compound	symmetry	functional	lowest optical-branch frequency at the BZ center (negative for an imaginary mode) [cm^-1]
NbAlC	P4/nmm	PET-MAD-S 1.6 (machine-learned potential)	148.2
H6 K2 Si1	P3̄m1, no. 164	PET-OMat-S+D3(BJ) (machine-learned potential)	119.7